DFT results

formula & symmetry & system & functional & result \\
\hline
Pd6CuBi & P4/mmm, no. 123 & - & BLYP & mean density of states in a window of roughly ±0.4 eV centred on E_F 0.874 states/eV per atom \\
Ti2Cr2N3 & Fmmm, no. 69 & - & DFT-PBEsol & mean density of states in a window of roughly ±0.4 eV centred on E_F 0.643 states/eV per atom \\
Sn4GeSi9 & Cm, no. 8 & - & WC & mean density of states in a window of roughly ±0.4 eV centred on E_F 0.172 states/eV per atom \\
Hf5Ti2C7 & C2/m, no. 12 & neutral vacant C site (site 4 of 4), 42-site supercell & DFT-r2SCAN & mean density of states in a window of roughly ±0.4 eV centred on E_F 0.159 states/eV per atom \\
PtCu5 & Cm, no. 8 & - & DFT-r2SCAN & mean density of states in a window of roughly ±0.4 eV centred on E_F 0.362 states/eV per atom \\
IrPt4Pd3 & C2/m, no. 12 & - & optB88-vdW & mean density of states in a window of roughly ±0.4 eV centred on E_F 1.466 states/eV per atom \\
MgIrLi2 & Fmmm, no. 69 & - & DFT-PBEsol & mean density of states in a window of roughly ±0.4 eV centred on E_F 0.425 states/eV per atom \\
MgCoAs & Pnma & Zn substituting for Mg, 1 in 8 & DFT-PBEsol & mean density of states in a window of roughly ±0.4 eV centred on E_F 0.590 states/eV per atom; electron spin polarization in an energy window around E_F 2.86 %; total spin moment per cell 1.426 μ_B; highest spin moment of any atom 0.194 μ_B \\
U2Rh2In & P4/mbm, no. 127 & - & DFT-r2SCAN & mean density of states in a window of roughly ±0.4 eV centred on E_F 1.252 states/eV per atom; electron spin polarization in an energy window around E_F 50.63 %; highest spin moment of any atom 1.968 μ_B \\
CaTl3 & Pm-3m, no. 221 & neutral interstitial B, 32-site supercell & r2SCAN+SOC & mean density of states in a window of roughly ±0.4 eV centred on E_F 0.481 states/eV per atom \\
Sc6PdSi2 & P31m & - & DFT (LDA) & mean density of states in a window of roughly ±0.4 eV centred on E_F 1.350 states/eV per atom \\
Ta15Ru & Pm-3m, no. 221 & neutral vacant Ta site (site 4 of 4), 32-site supercell & DFT-PBEsol & mean density of states in a window of roughly ±0.4 eV centred on E_F 1.107 states/eV per atom \\
ScZr3Rh12 & P4/mmm, no. 123 & neutral Zr-on-Rh antisite (site 4 of 5), 32-site supercell & DFT-PBEsol & mean density of states in a window of roughly ±0.4 eV centred on E_F 0.820 states/eV per atom \\
Pd5InSb & P4/mmm, no. 123 & substitutional Co impurity at the Pd site (12-fold site), 1 in every 20 substituted & AM05 & mean density of states in a window of roughly ±0.4 eV centred on E_F 0.394 states/eV per atom; electron spin polarization in an energy window around E_F -37.06 %; total spin moment per cell 1.002 μ_B; highest spin moment of any atom 1.415 μ_B \\
CaPd12Sn3 & P4/mmm, no. 123 & substitutional Ga impurity at the Sn site (site 2 of 2), 1 in every 6 substituted & MS-PBEl & mean density of states in a window of roughly ±0.4 eV centred on E_F 0.608 states/eV per atom \\
La2ScPd4Sb3 & C222, no. 21 & substitutional Y impurity at the La site, 1 in every 6 substituted & r2SCAN+SOC & mean density of states in a window of roughly ±0.4 eV centred on E_F 0.474 states/eV per atom \\